- a-In–Ga–Zn–O with cation ratio In:Ga:Zn = 2:1:2, O atom (bonded to 3 In and 1 Zn; 2.71 Å from the defect) at an O vacancy holding two H (charge 0; as two H on metals; the missing O was bonded to 3 In and 1 Zn; nearest metals In at 2.0 Å, Zn at 2.1 Å, In at 2.2 Å, In at 2.3 Å and Zn at 3.6 Å): r²SCAN (remark: not checked against measurements; a learned potential made the glass; with the core hole its sign may differ) O 1s XPS binding energy shift (initial-state approximation) referenced to the mean of all O sites in the defect-free film -0.27 eV, O 1s binding energy shift in the initial-state approximation, relative to the same atom without the defect 0.08 eV
- TiSi2 in No. 63, H-vacancy pair (H(i)–Va(Ti)): r²SCAN (remark: not checked against measurements) defect formation energy relative to the lowest-energy H site at the Ti-rich limit where a native defect becomes spontaneous 3.03 eV, defect formation energy relative to the lowest-energy H site at the Si-rich limit where a native defect becomes spontaneous 0.00 eV, formation energy relative to the most stable H site, at the midpoint of the chemical potential range 1.20 eV
- β-Si3N4(10-10) with 4.5 NH2 and 4.5 NH per nm², after adsorbing 4.5 HCl per nm², 1.32 nm² cell: HSE06//r2SCAN+rVV10 surface-modification-induced change in vacuum level relative to the electrostatic potential at the slab center 1.11 eV
- a Si dangling bond (backed by two Si and one O) near the interface of Al2O3 on Si(001), 0.6 Å into the Si from interface 2, the lower (001) face of Si against Al2O3, total charge 0, reaction: Si• + HF → Si-F + H: HISS + transition-state theory with a kT/h prefactor (remark: one path at one site in one model; the released atom ends up bonded, not free; an end point may not be fully relaxed; more than one step, with one saddle converged; not checked against measurements) log10 of the reverse-reaction rate per second with zero-point vibrational energy correction, 125 °C -11.0, log10 of the reverse-reaction rate per second with zero-point vibrational energy correction, 400 °C -1.0
- non-crystalline In-Zn oxide of metal composition In:Zn = 1:1, In atom (neighbours O at 2.08, 2.08, 2.09 and 2.15 Å; nearest metal Zn at 3.27 Å; 1.75 Å from the defect) at an O vacancy (charge +2; the missing O was bonded to 4 In; nearest metals In at 1.7 Å, In at 2.5 Å, In at 2.7 Å, In at 2.7 Å and Zn at 3.5 Å): HSE06 ΔSCF on r2SCAN geometries (remark: not checked against measurements; a learned potential made the glass; the structure isn't a minimum in HSE06; without the cell's charged background, about 0.2 eV higher per unit of positive charge) In 3d core-level binding energy shift relative to the In average in the defect-free film 0.55 eV
- the aqueous cleavage of the Si-N bond of SiF3-N(SiH3)2 (a cluster model of silicon nitride) by water, 2 further explicit waters, in pure water, associative path: ωB97M-V/SMD//B3LYP-D4 (remark: this method missed its lab check) Gibbs free energy of the reactant complex relative to the separated reactants at 25 °C 26.6 kJ/mol, G_rel of the 1st TS (forming Si–O bond, 25 °C, zero at separated reactants) 29.2 kJ/mol, free-energy difference at 25 °C (first intermediate, an adduct, minus separated reactants) 7.4 kJ/mol, G(TS2) − ΣG(isolated reactants) for the Si–O bond-forming step at 25 °C 39.8 kJ/mol, Gibbs free energy of the second intermediate (adduct) relative to the separated reactants at 25 °C 26.5 kJ/mol, Gibbs energy ΔG at 25 °C of transition state 3 (silicon–oxygen bond cleavage accompanied by hydrogen transfer) referenced to infinitely separated reactants 40.9 kJ/mol
- the aqueous equilibrium [Ge(OH)4] + C6H6O ⇌ [Ge(C6H5O)(OH)3(H2O)], ligand, in any protonation state: phenolate: ωB97M-V/C-PCM//B3LYP-D4 with no outer waters (remark: not checked against measurements, and ωB97M-V/SMD's mean absolute error on binding constants is 9.3 log units) base-10 logarithm of the equilibrium constant at 25 °C -6.0
- bixbyite In2O3 in No. 206, Ga-Zr pair (Ga(In)–Zr(In)), charge state +1, on the In site with 6 O neighbors at 2.18 Å and the In site with 6 O neighbors at 2.13–2.23 Å: r²SCAN Bader charge of one In atom 4.5 Å from the defect center 1.93 e, Bader charge of one In atom 4.6 Å from the defect center 1.93 e, Bader charge of one In atom 5.3 Å from the defect center 1.94 e
- diamond (C), Si-vacancy complex (Si(C)–Va(C)), charge -1, spin 1/2, about C2h symmetry, nucleus: Si with 6 C at 1.95 to 1.98 Å, part of the defect, 1.98 Å from the atom with the most spin: HSE06 (remark: the isotropic part lacks core polarization) ²⁹Si A-tensor principal component of least magnitude 80.9 MHz, intermediate-magnitude principal value of the ²⁹Si hyperfine tensor 87.4 MHz, silicon-29 hyperfine interaction along the principal axis of strongest coupling 92.2 MHz
- a-In–Ga–Zn–O with cation ratio In:Ga:Zn = 2:1:3, O atom (bonded to 3 In and 1 Ga at 1.91 to 2.30 Å), no defects, quench #6: LAK on r2SCAN geometries (remark: such values missed their lab check; a learned potential made the glass) ¹⁷O quadrupole coupling C_Q (eQV_zz/h) 2.89 MHz
- initially bare tetragonal SrTiO3(001), TiO2-ended, after replacing 2.5 O per nm² by 2 F each, removal of one surface atom as TiF4(g), 1.21 nm² cell: r2SCAN+rVV10 (remark: not checked against measurements; an upper bound) removal energy at the easiest site found, with any ligands taken from the surface 5.87 eV
- adsorbed H2O on the ruthenium (0001) surface already bearing 1.9 methylcyclopentadienyl groups per square nanometer, in-plane cell area 1.59 nm²: optB88-vdW//rev-vdW-DF2 (remark: the same calculation in rev-vdW-DF2 missed its lab check on clean surfaces; the clean surface's cell may differ in width) adsorption energy penalty vs. the clean surface (positive = weaker binding) 0.07 eV
- Si3H8 adsorbed on Si-terminated TaSi2(10-12) precovered with 7.9 Br per nm², 1.53 nm² cell: rev-vdW-DF2 (remark: the surface itself rearranges; an adsorbed state may be short-lived; it may split as it lands; the layer has a lower arrangement that the search missed; may include a further rebuilding of the surface) net QTAIM charge on the adsorbate 0.01 e, Δφ on adsorption -0.03 eV, maximum harmonic vibrational wavenumber of the adsorbate 2159 cm^-1
- gas-phase ligand exchange MgCp2 + Al(CH3)3 → Mg(CH3)Cp + Al(CH3)2Cp: ωB97M-V//ωB97X-D3(BJ) (remark: not checked against measurements) enthalpy of reaction at 298 K 74.8 kJ/mol, Gibbs free energy change for the reaction at 100 °C and 1 bar 68.1 kJ/mol, Gibbs free energy change for the reaction at 200 °C and 1 bar 66.4 kJ/mol, Gibbs free energy change for the reaction at 300 °C and 1 bar 64.6 kJ/mol, Gibbs free energy change for the reaction at 400 °C and 1 bar 62.8 kJ/mol
- amorphous HfO2 on amorphous InGa3Zn2O8, Hf atom (bonded to 6 O at 2.04 to 2.22 Å; 5.2 Å from the defect's centre; at the interface) at an O vacancy with added N (charge +4; spin moment 1 μB; at the interface) in a stack: PBEsol ΔSCF on HSE06 geometries (remark: atoms' shifts narrowly missed their lab check; one small model of the interface; includes a wider rearrangement of the stack; atoms move off their sites; the frozen core made Hf's shifts 21% too large in test molecules) Hf 4f ΔBE, initial-state part (with defect minus without, same atom) 0.87 eV, final-state (screening) contribution to the Hf 4f binding energy shift relative to the same atom in the defect-free structure -0.03 eV
- a single Ir adatom at a B step (with a triangular microfacet) of Ag(111): PBEsol (remark: the adatom is metastable, as it's lower once it enters or rearranges the surface; functionals disagree on its spin) step attachment energy at the ascending step edge, relative to the terrace (negative if bound to the step) -1.140 eV
- monoclinic ZrO2, Cl-Nb pair (Cl(O)–Nb(Zr)), charge-state-specific ground-state geometry: HSE06 (remark: the supercell may bias an open shell's anisotropy; not checked against measurements) formation energy relative to the unstrained crystal at -1.5% hydrostatic volume strain, defect charge 0 52 meV, formation energy relative to the unstrained crystal at +1.5% hydrostatic volume strain, defect charge 0 -80 meV, formation enthalpy change of the defect in charge state 0 with -2% equibiaxial strain in the (001) plane 502 meV, formation enthalpy change of the defect in charge state 0 with +2% equibiaxial strain in the (001) plane -435 meV, formation energy change ΔE_form of the defect in charge state 0 (uniaxial stress ∥ [100], -1% strain) 14 meV, formation energy change ΔE_form of the defect in charge state 0 (uniaxial stress ∥ [100], +1% strain) -21 meV
- hydrogen-passivated Si0.5Ge0.5(100)-2×1 surface (one H on each dimer atom), C atom (in C6H18HfN3; bonded to 3 H and N; one of 6 alike) of the adsorbed product of the step Si-H* + Hf(NMe2)4 → Si-Hf(NMe2)3* + HNMe2, adsorbed at an areal density of 0.82/nm²: HSE06 ΔSCF on r2SCAN+rVV10 geometries (remark: not checked against measurements; one random arrangement of the alloy; the product may have lower forms) C 1s binding-energy shift relative to gas-phase Hf(NMe2)4 (C bonded to 3 H and N), averaged over 8 atoms of this kind -0.13 eV
- C replacing Si near the SiO2/4H-SiC interfaces on both polar faces (model 3), 6.4 Å into the 4H-SiC from interface 2, the C face, (000-1), of 4H-SiC against SiO2, at a site bonded to 4 C, Fermi level at the VBM of 4H-SiC, against graphite and Si: HISS (remark: one site in one model; not checked against measurements) defect formation energy in charge state 0 4.33 eV
- hydroxylated (0001) surface of α-Al2O3 at a bridging OH coverage of 15.3 nm⁻², band of the bend of OH bonded to two Al (the 4th highest in wavenumber of 4 such; one mode per cell) at the reacting site after the step O-H* + MoCl5 → O-MoCl4* + HCl, in-plane cell area of 1.4 nm²: r2SCAN+rVV10 (remark: not checked against measurements; the product may have lower forms) integrated IR absorption intensity per cell, polarised along the surface normal 37 km/mol
- LaF3(0001), ligand transfer F* + SnCl4 → Cl* + SnFCl3, which hands Cl to a top La atom (originally bonded to 9 F), 1.33 nm² cell: transition-state theory on rev-vdW-DF2//r2SCAN+rVV10 (remark: r2SCAN+rVV10 missed its lab check on barriers; a lower path may exist; the products lie above the transition state) log10 of the rate per empty site in s⁻¹ for gas-phase reactant at 1 Torr crossing the barrier at 150 °C -2.2, log10 of the rate per empty site in s⁻¹ for gas-phase reactant at 1 Torr crossing the barrier at 250 °C -1.8, log10 of the rate per empty site in s⁻¹ for gas-phase reactant at 1 Torr crossing the barrier at 350 °C -1.5, base-10 logarithm of the forward rate constant in s⁻¹ at 150 °C, with the adsorbed state as the initial state -0.5, base-10 logarithm of the forward rate constant in s⁻¹ at 250 °C, with the adsorbed state as the initial state 1.9, base-10 logarithm of the forward rate constant in s⁻¹ at 350 °C, with the adsorbed state as the initial state 3.5
- reaction Mo(CH2CHCH2)Cp(CO)2* → Mo(CH2CHCH)Cp(CO)2* + H* on Mo(110) precovered with 9.1 NH per nm², in-plane cell area 1.75 nm²: r2SCAN+rVV10//rev-vdW-DF2 (remark: the same calculation in rev-vdW-DF2 missed its lab check on clean surfaces' barriers; the layer has a lower arrangement that the search missed; the layer rearranges into a higher form than its reference, and a lower one may exist; it binds differently on the clean surface) transition-state destabilisation relative to the clean surface, both energies referenced to the gas (positive = less stable) 2.29 eV
- Sn–O bond cleavage in Sn(OH)3-OSn(OH)3 (a cluster model of SnO2) by OH⁻ in aqueous solution, 6 more waters included explicitly, 1 mol dm⁻³ etchant, proceeds by hydrolysis: ωB97M-V/C-PCM//B3LYP-D4 (remark: this method missed its lab check; the metal has fewer neighbors than in many solids, so may react far more easily than its film; the metal may hold too few waters; ωB97M-V's barriers on metals are below measured ones; forms with a further bridge, which can be much lower, were left out) maximum Gibbs energy rise from the reactants or any minimum to a later transition state at 25 °C 37.5 kJ/mol, log10 of the Eyring rate constant per bond (s⁻¹) at 25 °C and 1 M etchant 6.2
- amorphous In-Zn oxide (In:Zn = 2:1), In atom (with a share of the trapped electrons; neighbours O at 2.15, 2.15, 2.19 and 2.59 Å; nearest metal In at 2.78 Å; 3.63 Å from the defect) at interstitial H (charge -1; as a hydroxyl; nearest metals Zn at 2.4 Å, In at 2.5 Å, Zn at 2.8 Å, Zn at 2.8 Å and Zn at 2.9 Å): HSE06 ΔSCF on r2SCAN geometries (remark: not checked against measurements; a learned potential made the glass; it may ionize in a larger cell; metals trap two of the electrons, and in HSE06 such forms are almost never as stable as charge +1; includes a lasting rearrangement of the glass; without the cell's charged background, about 0.2 eV higher per unit of positive charge) In 3d core-level binding energy shift relative to the In average in the defect-free film -0.27 eV
- a-In–Ga–Zn–O with cation ratio In:Ga:Zn = 1:3:6, Zn atom (with a share of the trapped electrons; neighbours O at 2.00, 2.02 and 2.05 Å; nearest metal Zn at 2.53 Å; 1.69 Å from the defect) at an O vacancy (charge 0; the missing O was bonded to 1 Ga and 3 Zn; nearest metals Zn at 1.7 Å, Zn at 1.7 Å, Zn at 1.9 Å, Ga at 2.1 Å and Ga at 3.3 Å): HSE06 on r2SCAN geometries (remark: such values missed their lab check; a learned potential made the glass) C_Q(⁶⁷Zn) -13.7 MHz, EFG asymmetry parameter η 0.66
- reaction CH3NC(CH3)NCH2* + O* → CH3NC(CH3)NCH* + OH* on the Cu(111) surface: optB88-vdW//rev-vdW-DF2 (remark: not checked against measurements) reaction energy relative to isolated adsorbed species, without coadsorbate interactions 0.02 eV
- dissociation of adsorbed Al(CH3)Cl2 into adsorbed Al(CH3)Cl and Cl on Al/Co-terminated CoAl(110) with 13.2 preadsorbed Al atoms per nm², in-plane cell area 0.91 nm²: r2SCAN+rVV10//rev-vdW-DF2 (remark: the same calculation in rev-vdW-DF2 missed its lab check on clean surfaces' barriers; the saddle has no imaginary mode on a rigid slab; the clean surface was searched harder than the layer; the slab's lower magnetic state isn't used; a reactant or product has no intact minimum; the clean surface's value is doubtful; further bonds break past the saddle) transition-state destabilisation relative to the clean surface, both energies referenced to the gas (positive = less stable) -0.03 eV
- reaction Co(iPr-amd)2* → Co(CH3CH(CH3)NC(CH2)NCH(CH3)CH3)(iPr-amd)* + H* on Si-terminated CoSi2(111) precovered with 2.0 N(CH3)2 per nm², 1.49 nm² cell, iPr-amd: N,N'-diisopropylacetamidinate: r2SCAN+rVV10//rev-vdW-DF2 (remark: the same calculation in rev-vdW-DF2 missed its lab check on clean surfaces' barriers; may be bound too weakly, as this method favours another spin) intrinsic activation energy of the surface step, from the adsorbed reactant 1.10 eV, ETS − E(gas-phase reactant) 0.12 eV
- Al(CH3)ClF adsorbed on Al-terminated D023-ZrAl3(110): rev-vdW-DF2 (remark: this method missed its lab check) binding energy to the surface (negative if bound) -1.99 eV, ΔEf (vs. Al(s), CH4(g), HCl(g), HF(g), H2(g)) -3.78 eV
- free-standing (101) slab of polar orthorhombic (Pca21) HfO2 with 4 cation layers, polar axis [001], positive face: F⁻ added, negative face: O → F, 1 each per 36 Å²: LDA on r2SCAN+rVV10 geometries (remark: not checked against measurements; the bare film is only metastable) energy change relative to the clean slab per surface charge pair added, with HF uptake and H2O release (negative if favourable) -3.506 eV
- Ge(100)-(2×1), with one Br on each dimer atom, etch step (*Ge)2(*GeBr)GeBr + NH3(g) → (*Ge)2(*GeBr)Ge(NH2) + HBr(g) (NH3 replacing Br), 1.28 nm² cell: HSE06-D3(BJ)//r2SCAN+rVV10 with a CCSD(T) cluster correction (remark: not checked against measurements) adsorption energy ΔE_ads of the unreacted species (more negative = more strongly bound) -0.12 eV, reaction energy from separated reactants to separated products 0.78 eV, reaction energy from separated reactants to adsorbed products 0.53 eV, desorption energy of the gas-phase product 0.24 eV
- GaP in F-43m, Si on P's site at the Ga core of the 30° Shockley partial, Burgers vector 1/6⟨112⟩, line along ⟨110⟩, glide plane (111), core structure: glide set, with its core atoms paired along the line, one defect per 15.4 Å of line: HSE06 on r2SCAN geometries (remark: the same calculation in r2SCAN missed its lab check in Si; includes the potential of a charged line, which depends on the cell) Eb to the dislocation (Eb > 0 attractive), EF − E_VBM = 0.71 eV 0.77 eV, Eb to the dislocation (Eb > 0 attractive), EF − E_VBM = 1.96 eV 0.15 eV